With RPBE, we obtain for isolated Mn_ad on Cu(110) (biaxial tension, ε = 3%) (remark: the same calculation in r2SCAN+rVV10 missed its lab check on metal adatoms; the adatom is metastable, as it's lower once it enters or rearranges the surface) an adsorption energy from the free atom (negative if bound) of -2.537 eV.
With RPBE//r²SCAN+rVV10, we obtain for the reaction Si-H* + Zr(NEtMe)4 → Si-Zr(NEtMe)3* + HNEtMe (ligand exchange on a hydrogen-ended surface) on H-terminated Si(100)-(2×1) with one H per dimer atom (lateral cell size 1.18 nm²) (remark: not checked against measurements) an adsorption energy before reaction (negative if bound) of 0.71 eV, a reaction energy (from the separated reactants to the separated products) of 0.55 eV, a reaction energy (from the separated reactants to the separated products, at the best site found) of 0.53 eV, a reaction energy (from the separated reactants to the adsorbed products, before desorption) of 1.56 eV and a desorption energy of the gaseous product of -1.01 eV.
With HSE06, we obtain for near-interfacial C_i defect in an a-HfO2/a-InGaZn4O7 stack (0.4 Å from interface 2 on the a-HfO2 side, q = +4: 3 O neighbours, q = +2: 2 O + 1 Zn neighbours) (remark: one site in one model; one charge is only metastable; not converged with the cell's size; its depth differs with its charge; this method missed its lab check; includes rebonding) a vertical level above valence band of amorphous InGaZn4O7 (charge +3 to +4) of 1.13 eV, a relaxation energy after the vertical transition (charge +3 to +4) of 3.06 eV and a mass-weighted displacement ΔQ between the charge states (+4/+3) of 19.6 amu^½ Å.
Calculations on cleavage on the (100) plane of As1 In1 (F-43m, cubic) (fracture surfaces ending in In and As layers respectively, originally 1.53 Å apart) with r2SCAN (remark: not checked against measurements; may depend on the slab's thickness) yield a rigid work of separation (both faces together, unrelaxed) of 2.99 J/m² and a rigid work of separation per broken bond of 1.74 eV.